Calculated properties

LaLu3N4 in Pm-3m by DFT (LDA) (remark: doubtful: the cell and its end members may not have kept one structure) → enthalpy of mixing ΔH_mix from the Fm-3m end members LuN and LaN 168.0 meV/atom